DFT results

Q: What does PBEsol on r²SCAN geometries give for interstitial Mo in TiSi (Pnma) (remark: not checked against measurements; it pushes an atom of Si off its site)?
A: The heat of solution of Mo from bulk molybdenum is 5.30 eV.

Task: estimate the PBEsol on r²SCAN geometries result for a magnesium-for-aluminum substitution (MgAl) in Mo$_3$Al (Pm$\bar{3}$n) (remark: not checked against measurements).
Answer: Mg impurity formation energy, referenced to bulk Mg and bulk Al 1.87 eV

Task: estimate the RPBE result for vacancy-trapped sulfur in cobalt (Co) (P6$_3$/mmc) (ferromagnetic, S with 12 Co neighbors, vacancy formation included, S referenced to gas-phase S$_2$) (remark: not checked against measurements).
Answer: energy of solution ΔE$_{sol}$ (ZPE not included) 0.34 eV and E$_{sol}$ (with ZPE) 0.33 eV

Task: estimate the r²SCAN+rVV10 result for one CO2 molecule in BSG dielectric containing four boron atoms per 15 silicon atoms (represented by Si$_{30}$B$_8$O$_{72}$) (min.-energy site, 1 cell, d(center–nearest atom) = 2.8 Å in pristine glass, min. contact d(C···O) = 2.84 Å) (remark: not checked against measurements; the glass is a bond-switching model).
Answer: E$_{sol}$ (vs. free gas, < 0 if bound) -0.56 eV and zero-point energy (ZPE) contribution to the energy of solution 0.03 eV

Q: What does r²SCAN on r²SCAN+rVV10 geometries give for one He atom in Ta$_3$N$_5$ in the amorphous state (min.-energy site, 1 cell, d(center–nearest atom) = 2.53 Å in pristine glass, min. contact d(He···N) = 2.57 Å) (remark: not checked against measurements; a learned potential made the glass)?
A: The E$_{sol}$ (vs. free gas, < 0 if bound) is 0.34 eV.

Task: estimate the r²SCAN+rVV10 on r²SCAN geometries result for an extra Ag atom in amorphous silicon oxycarbide with 9% C and no H (charge -1, Fermi level at mid-gap, mean over cells' lowest sites) (remark: not checked against measurements; the glass is a bond-switching model).
Answer: insertion energy relative to bulk Ag 2.78 eV and dissolution energy with respect to a free Ag atom -0.39 eV

Task: estimate the r2SCAN result for a gold-for-ruthenium substitution (AuRu) in RuTi (Pm$\bar{3}$m) (remark: not checked against measurements).
Answer: Au impurity formation energy, referenced to bulk Au and bulk Ru 1.76 eV

Q: What does optB86b-vdW on r²SCAN geometries give for Sb on Al's site in ScAl (Pm-3m) (remark: not checked against measurements)?
A: The Sb impurity formation energy, referenced to bulk Sb and bulk Al is 0.23 eV.

Task: estimate the r2SCAN result for iron in an interstitial position (Fe$_{\mathrm{i}}$) in titanium disilicide (TiSi$_2$) (Cmcm) (remark: not checked against measurements).
Answer: heat of solution of Fe from bulk iron 0.40 eV

Q: What does r2SCAN give for N trapped at a vacancy of B in HfB2 (P6/mmm) (N next to 2 B, including the vacancy's formation, N taken from N2 gas, removed B referred to the pure element) (remark: not checked against measurements)?
A: The energy of solution ΔE$_{sol}$ (ZPE not included) is 3.77 eV and the E$_{sol}$ (with ZPE) is 3.77 eV.

Task: estimate the PBEsol on r²SCAN geometries result for an extra W atom in amorphous Ta39Al14N47 (relaxed from the largest voids, mean over sites) (remark: not checked against measurements; a learned potential made the glass).
Answer: insertion energy relative to bulk W 2.07 eV

Task: estimate the PBE0-D3(BJ) on r²SCAN+rVV10 geometries result for one triplet O2 molecule in MgAl$_2$O$_4$ in the amorphous state (min.-energy site, 1 cell, d(center–nearest atom) = 2.6 Å in pristine glass, min. contact d(O···Mg) = 2.45 Å) (remark: not checked against measurements; a learned potential made the glass; the search can miss sites where the gas takes an electron or reacts).
Answer: E$_{sol}$ (vs. free gas, < 0 if bound) 0.58 eV

Q: What does rev-vdW-DF2 on r²SCAN+rVV10 geometries give for one He atom in MgSiO$_3$ in the amorphous state (min.-energy site, 1 cell, d(center–nearest atom) = 2.35 Å in pristine glass, min. contact d(He···Mg) = 2.35 Å) (remark: not checked against measurements; a learned potential made the glass)?
A: The E$_{sol}$ (vs. free gas, < 0 if bound) is 0.06 eV.

Task: estimate the DD-PBE0 on r²SCAN geometries result for an additional titanium atom in the amorphous LaAlO$_3$ matrix (in the 0 charge state, mean over the most stable site of each cell) (remark: not checked against measurements; a learned potential made the glass; charge or spin leaves the guest in some cells).
Answer: dissolution energy with respect to a free Ti atom -2.27 eV

Task: estimate the r2SCAN result for an antimony-for-carbon substitution (SbC) in tantalum hemicarbide (Ta$_2$C) (P$\bar{3}$m1) (remark: not checked against measurements).
Answer: dissolution energy of Sb with bulk Sb and diamond as reference states 9.15 eV

Q: What does RPBE on rescaled r²SCAN geometries give for C trapped at a vacancy of Al in Ti2AlN (P63/mmc) (C next to 3 Ti and 2 Al, including the vacancy's formation, C taken from CH4 with release of H2, removed Al referred to the pure element) (remark: not checked against measurements; a site further from the vacancy may bind it more)?
A: The energy of solution ΔE$_{sol}$ (ZPE not included) is 5.05 eV and the solution energy including r2SCAN zero-point energy is 4.48 eV.

Q: What does PBEsol on rescaled r²SCAN geometries give for bromine in an interstitial position (Br$_{\mathrm{i}}$) in trinickel silicide (Ni$_3$Si) (Pm$\bar{3}$m) (most stable site, Br takes a site of Si and pushes that atom out, Br next to 10 Ni, one Si atom moved from its own site to a site of Ni, host Ni displaced off the lattice sites, Br taken from Br2 gas) (remark: not checked against measurements; the small cell strains the interstitial, raising its energy)?
A: The energy of solution ΔE$_{sol}$ (ZPE not included) is 7.36 eV and the solution energy including r2SCAN zero-point energy is 7.39 eV.

Q: What does r2SCAN give for an yttrium-for-molybdenum substitution (YMo) in trimolybdenum silicide (Mo$_3$Si) (Pm$\bar{3}$n) (remark: not checked against measurements)?
A: The Y impurity formation energy, referenced to bulk Y and bulk Mo is 1.77 eV.

Q: What does r²SCAN+rVV10 on r²SCAN geometries give for an additional calcium atom in the amorphous Zn$_2$SiO$_4$ matrix (in charge state +2, E$_F$ = (E$_{VBM}$ + E$_{CBM}$)/2, averaged over the most favourable site per cell) (remark: not checked against measurements; a learned potential made the glass)?
A: The insertion energy relative to bulk Ca is -5.64 eV and the dissolution energy with respect to a free Ca atom is -7.88 eV.

Q: What does optB86b-vdW on r²SCAN geometries give for lithium in an interstitial position (Li$_{\mathrm{i}}$) in nickel disilicide (NiSi$_2$) (Fm$\bar{3}$m) (remark: not checked against measurements)?
A: The heat of solution of Li from bulk lithium is 0.46 eV.

Q: What does RPBE on r²SCAN geometries give for a rhodium-for-tungsten substitution (RhW) in tungsten carbide (WC) (P$\bar{6}$m2) (rich limits from the elemental reference phases or the onset of spontaneous vacancy formation, neglecting secondary compound phases) (remark: not checked against measurements)?
A: The solution energy of Rh under W-rich conditions, relative to bulk Rh is 2.11 eV and the solution energy of Rh under C-rich conditions, relative to bulk Rh is 1.70 eV.

Q: What does r2SCAN give for Co on C's site in ZrC (Fm-3m) (remark: not checked against measurements)?
A: The dissolution energy of Co with bulk Co and diamond as reference states is 4.54 eV.

Task: estimate the RPBE on r²SCAN geometries result for tin in an interstitial position (Sn$_{\mathrm{i}}$) in Ta$_2$AlC (P6$_3$/mmc) (remark: not checked against measurements; it pushes an atom of Al off its site).
Answer: heat of solution of Sn from bulk tin 2.85 eV

Q: What does rev-vdW-DF2 on r²SCAN+rVV10 geometries give for one Xe atom in GeSe$_2$ in the amorphous state (min.-energy site, 1 cell, d(center–nearest atom) = 3.56 Å in pristine glass, min. contact d(Xe···Se) = 3.78 Å) (remark: not checked against measurements; a learned potential made the glass)?
A: The E$_{sol}$ (vs. free gas, < 0 if bound) is -0.27 eV.